First-principles data

Task: estimate the r2SCAN+rVV10//rev-vdW-DF2 result for the loss of one H atom from adsorbed CH<sub>2</sub>C(O)CHCO to the Rh(100) surface, leaving CHC(O)CHCO* and H* (remark: not checked against measurements).
Answer: reaction energy relative to isolated adsorbed species, without coadsorbate interactions 0.39 eV